Computed values

## ordered Sn0.5Ge0.5Bi2Te4 (space group P-1), freestanding sheet, N = 2 layers
SCAN results
theoretical smallest direct gap: 0.628 eV

## Hf2MnCo (space group P4/mmm), (110) surface, 6.6 Å film
PBE results
remark: doubtful
density of states within about 0.2 eV of the Fermi level: 1.536 states/eV per atom

## Lu2IrAgBi2 (space group R3m), Pt-for-Ag substitution, 1/4 substitution
PBE results
density of states within about 0.4 eV of the Fermi level: 0.177 states/eV per atom

## ordered NbAs0.5P0.5 (space group Cm)
r²SCAN results
density of states within about 0.4 eV of the Fermi level: 0.259 states/eV per atom